Calculated properties

F/Si(100)-(2×1) with F-Si-Si-F dimers, etch step (*Ge)2(*GeF)SiF + F2(g) → (*Ge)(*GeF)SiF2 + *GeF (F2 breaking the Si-Ge back bond; Ge in place of three of the site's Si neighbours), 1.18 nm² slab model | r2SCAN+rVV10 | d(Si–F) of the new bond in the product 1.58 angstrom | d(Ge–F) of the new bond in the product 1.83 angstrom